{"formula": "Al1 Ge3 Ni4", "sg": "R3", "case": "(11-23)-oriented surface, spin-unpolarized", "xc": "r2SCAN", "specific surface energy [J/m2]": 0.88}
{"formula": "K2MnO3", "sg": "Cmcm", "case": "(111) surface", "xc": "r²SCAN+U", "specific surface energy [J/m2]": 0.57}
{"formula": "B2 Ni1 Ta1", "sg": "Pnma", "case": "(210)-oriented surface, spin-unpolarized", "xc": "r2SCAN", "specific surface energy [J/m2]": 2.83}
{"formula": "Mn1 Ni2", "sg": "P4/mmm", "case": "(113)-oriented surface", "xc": "r2SCAN", "specific surface energy [J/m2]": 2.17}